Computed values

We ran PBEsol ΔSCF on r2SCAN+rVV10 geometries on a surface Al atom (bonded to 5 O; 1.6 Å below the adsorbate-free surface's top heavy atom) beside reacted WF6 (split into F4W (on Al and O) and 2 × F (on Al)) on bare α-Al2O3(0001) (coverage 0.73 per nm²) (remark: its lab check passed, but had no case like this; other products may be lower) and found that its Al 2p3/2 binding energy shift relative to the substrate peak is 0.81 eV.